Calculated properties

DFT (PBEsol) gives a substitutional fluorine impurity at the oxygen site in LiH₂OCl [Pmma, orthorhombic] (site fraction 1/8) (remark: doubtful: the cell's symmetry or starting geometry may have kept it from a lower structure) a substitution energy of 4.12 eV.
DFT (r2SCAN) gives a substitutional palladium impurity at the nickel site in Ir₂NiCu₂Al₃ [Cmm2, orthorhombic] (site fraction 1/4) a substitution energy of -0.21 eV.
DFT (LDA) gives a substitutional chromium impurity at the palladium site in PdIn [Pm-3m, cubic] (site fraction 1/16) (remark: doubtful: it includes the strain energy of another functional's geometry) a substitution energy of 2.55 eV.
r2SCAN+SOC gives Ge substituting for Sn (site 2 of 3) in La2PdCu3Sn4 [C222] (1 in 12) a substitution energy of 0.04 eV.
AM05 predicts that a substitutional phosphorus impurity at the oxygen site (site 5 of 7) in Zn₃Mo₂O₉ [P2₁/m, monoclinic] (site fraction 1/36) (remark: doubtful: it includes the strain energy of another functional's geometry) has a substitution energy of 5.22 eV.
MACE-MPA-0 (machine-learned potential) predicts that a substitutional gold impurity at the copper site in Hf₄RhCu [P4/mmm, tetragonal] (site fraction 1/4) has a substitution energy of -0.74 eV.
hybrid DFT (HSE06) gives Ir substituting for Rh in Zr2NbRh [P4/mmm] (1 in 8) a substitution energy of -0.10 eV.
DFT (r2SCAN) gives a substitutional lead impurity at the scandium site (site 1 of 2) in Sc₃InO₆ [R-3, rhombohedral] (site fraction 1/12) a substitution energy of 8.23 eV.
DFT (LDA) gives a substitutional silicon impurity at the arsenic site in CuAsSe [Pnma, orthorhombic] (site fraction 1/8) (remark: doubtful: it includes the strain energy of another functional's geometry) a substitution energy of -0.23 eV.
DFT (PBEsol) predicts that a substitutional lutetium impurity at the scandium site in Sc₃Ir₂Ga₃ [P31m, trigonal] (site fraction 1/9) has a substitution energy of 0.19 eV.
hybrid DFT (HSE06) predicts that a substitutional hafnium impurity at the tantalum site in ordered Ta₀.₅Nb₀.₅W [P4/mmm, tetragonal] (site fraction 1/8) has a substitution energy of 0.99 eV.
DFT (PBEsol) predicts that Cd substituting for In in HInO2 [P213] (1 in 8) has a substitution energy of 2.98 eV.
MACE-MPA-0 (machine-learned potential) gives a substitutional lead impurity at the chromium site in MgCr₃VS₈ [R3m, rhombohedral] (site fraction 1/6) a substitution energy of 1.81 eV.
DFT (r2SCAN) predicts that Rh substituting for Co (site 1 of 3) in TiRu2IrCo4 [C2/m] (1 in 16) (remark: doubtful: the cells may be in different spin or electronic states, so their differences needn't come from the stated change) has a substitution energy of -0.56 eV.
PET-OMat-S (machine-learned potential) gives a substitutional germanium impurity at the tin site in hexagonal Mn₃Sn [P6₃/mmc, hexagonal] (site fraction 1/6) a substitution energy of -0.37 eV.
r2SCAN+rVV10 predicts that a substitutional vanadium impurity at the germanium site in Tl₂GeSe₃ [P-1, triclinic] (site fraction 1/6) (remark: doubtful: it includes the strain energy of another functional's geometry) has a substitution energy of -1.17 eV.
r2SCAN+rVV10 predicts that a substitutional nitrogen impurity at the oxygen site (next to 6 Ba) in Ba₃NiO₄ [R-3c, rhombohedral] (site fraction 1/16) (remark: doubtful: it includes the strain energy of another functional's geometry) has a substitution energy of 5.43 eV.
DFT (r2SCAN) predicts that a substitutional phosphorus impurity at the selenium site (4-fold site) in Sr₂SnSe₄ [Ama2, orthorhombic] (site fraction 1/16) has a substitution energy of 2.55 eV.
AM05 predicts that a substitutional iron impurity at the gold site in A15 V₃Au (site fraction 1/8) (remark: doubtful: it includes the strain energy of another functional's geometry) has a substitution energy of -0.72 eV.
PET-OMat-S (machine-learned potential) predicts that a substitutional calcium impurity at the copper site in Cu₂ZnI₄ [I-42m, tetragonal] (site fraction 1/10) has a substitution energy of -2.24 eV.
rVV10 gives a substitutional tantalum impurity at the hafnium site (6-fold site) in Ti2Ni-type Hf₂Rh (site fraction 1/16) (remark: doubtful: it includes the strain energy of another functional's geometry) a substitution energy of 0.62 eV.
hybrid DFT (HSE06) predicts that a substitutional silicon impurity at the antimony site (site 2 of 3) in La₂Pd₃AuSb₄ [C222, orthorhombic] (site fraction 1/12) has a substitution energy of 0.00 eV.
BEEF-vdW gives a substitutional strontium impurity at the rubidium site in ordered Rb₀.₈K₀.₂F [I4/m, tetragonal] (site fraction 1/12) (remark: doubtful: it includes the strain energy of another functional's geometry) a substitution energy of 0.07 eV.
DFT (r2SCAN) predicts that a substitutional antimony impurity at the germanium site in Sr₂Rh₅Ge₄ [Fmmm, orthorhombic] (site fraction 1/12) has a substitution energy of 0.14 eV.
SevenNet-l3i5 (machine-learned potential) predicts that a substitutional chlorine impurity at the sulfur site (site 1 of 4) in ordered HfSSe₀.₇₅Te₀.₂₅ [P3m1, trigonal] (site fraction 1/12) (remark: doubtful: it includes the strain energy of another functional's geometry) has a substitution energy of -0.20 eV.
DFT (r2SCAN) gives Bi substituting for Pb in PtPb2 [I4/mcm] (1 in 16) a substitution energy of 0.09 eV.
DFT (r2SCAN) gives a substitutional gold impurity at the zinc site in Zr₅ZnSn₃ [P6₃/mcm, hexagonal] (site fraction 1/4) a substitution energy of -0.06 eV.
r2SCAN+D3(BJ) predicts that Se substituting for I (next to 1 Bi, 4 I, 4 O and 4 Y) in a sheet of YBiO2I2 (1 in 8) has a substitution energy of 2.04 eV.
SG4 gives a substitutional germanium impurity at the aluminum site (next to 2 Ag and 10 Al) in Ag₅Al₆ [C2/m, monoclinic] (site fraction 1/18) (remark: doubtful: it includes the strain energy of another functional's geometry) a substitution energy of 0.16 eV.
hybrid DFT (HSE06) gives a substitutional bismuth impurity at the tin site (4-fold site) in Ca₂Rh₄Sn₃Sb [C222, orthorhombic] (site fraction 1/9) a substitution energy of 0.78 eV.
DFT (r2SCAN) gives a substitutional aluminum impurity at the mercury site in ordered Cd₀.₅Hg₀.₅S [R3m, rhombohedral] (site fraction 1/7) a substitution energy of -1.92 eV.
MACE-MPA-0 (machine-learned potential) predicts that a substitutional scandium impurity at the tantalum site in Ta₆GaSb [Pm-3, cubic] (site fraction 1/24) has a substitution energy of -0.12 eV.